Computed values

Calculations on CoCu (P63/mmc) with PET-OMat-S (machine-learned potential) yield a lowest Γ-point phonon frequency excluding acoustic modes (imaginary reported as negative) of 85.66 1/cm.

Calculations on LiAgH2 (R-3m) with DFT-LDA yield a lowest Γ-point phonon frequency excluding acoustic modes (imaginary reported as negative) of -391.1 1/cm.

With GGA-PBEsol, we obtain for WMoSi4 (Cmmm) (under biaxial strain of +3% in the (100) plane) a lowest Γ-point phonon frequency excluding acoustic modes (imaginary reported as negative) of 159.5 1/cm.

With PBE+D3(BJ), we obtain for 1T-titanium(IV) selenide (P-3m1) (pressure: 3 GPa) a lowest Γ-point phonon frequency excluding acoustic modes (imaginary reported as negative) of 145.4 1/cm.

With GGA-PBE, we obtain for Mg3ZnO4 (R-3m) (+1% uniaxial deformation along [11-20], cell otherwise fixed) a lowest Γ-point phonon frequency excluding acoustic modes (imaginary reported as negative) of 109.5 1/cm.

With GGA-PBEsol, we obtain for InH2F (P4/mmm) a lowest Γ-point phonon frequency excluding acoustic modes (imaginary reported as negative) of 70.87 1/cm.

With Stillinger-Weber (force field), we obtain for Hg5S3SeTe (Imm2) a lowest Γ-point phonon frequency excluding acoustic modes (imaginary reported as negative) of 35.94 1/cm.

With PET-OMAD-S (machine-learned potential), we obtain for CaGaSiH (P3m1) a lowest Γ-point phonon frequency excluding acoustic modes (imaginary reported as negative) of 158.3 1/cm.